crystal; functional; remark; theoretical Tauc band gap [eV]; n at 633 nm
SrO-ZrO2-HfO2 glass (molar ratio 47:38:15); r²SCAN with HSE06's shift; a learned potential made the glass; 5.24; 1.945